Computed values

crystal	symmetry	case	method	remark	result
orthorhombic Mn5Zr5Si5H3	#59	double counting: fixed, kelvin: 600	PBEsol+DMFT at 600 K with a fixed double counting, paramagnetic	-	DMFT spectral gap in the paramagnetic state 0.0 eV; largest dynamically screened local magnetic moment along a single axis in the paramagnetic phase (DMFT) 2.1 μB; largest single-axis instantaneous local moment from dynamical mean-field theory 2.69 μB
tetragonal Co4MgY4Li	#127	-	r2SCAN	-	maximum magnetic moment on an individual atom 1.57 μB; saturation magnetic polarisation Js 0.00 T; absolute value of the spin polarization at EF 0.0 %; energy of the lowest non-ferromagnetic order relative to the ferromagnetic state -7 meV per magnetic atom
cubic Au3Fe4CuO12	#204	-	r2SCAN	-	mean atomic volume 10.5 A^3/atom
tetragonal GaAgTl2F6	#87	-	r2SCAN	-	magnetic moment per atom 0.00 μB per atom
tetragonal Co9LaSi4	#140	-	r2SCAN	the magnetic order is undecided	maximum magnetic moment on an individual atom 1.66 μB; saturation magnetic polarisation Js 0.68 T; absolute value of the spin polarization at EF 45 %
tetragonal lithium beryllium phosphate (LiBePO4)	#82	-	GW (G₀W₀@r2SCAN)	-	calculated energy gap 10.39 eV
RbMo3Se3	P63/m	-	r2SCAN	-	ρ_calc 5.86 g/cm3; decomposition energy (negative if stable) -83 meV/atom
orthorhombic CoMgGe	#62	-	derived from the RPA on formation and cohesion (on PBEsol's orbitals)	-	RPA-calculated energy of formation per atom of magnesium -0.82 eV